First-principles data

| Formula | Symmetry | System | Method | Result |
|---|---|---|---|---|
| Mg5La6Ag | Cmmm | neutral La vacancy (14-fold site), 36-atom cell | r2SCAN | density of states within about 0.4 eV of the Fermi level 1.011 states/eV per atom |
| ZrVTe₄ | - | neutral missing Te atom (next to 1 V and 2 Zr) in a sheet, 36-atom cell | r²SCAN+rVV10 | density of states within about 0.4 eV of the Fermi level 0.449 states/eV per atom; spin polarisation near the Fermi level 55.44 %; largest spin moment on one atom 2.045 μB |
| LaAgGa₂Al | I4̄m2 | - | optPBE-vdW | density of states within about 0.4 eV of the Fermi level 0.304 states/eV per atom |
| Ca₂Cu₄GeAs₃ | C222 | Pb replacing As (4-fold site), 1 in 9 | r2SCAN | density of states within about 0.4 eV of the Fermi level 0.262 states/eV per atom |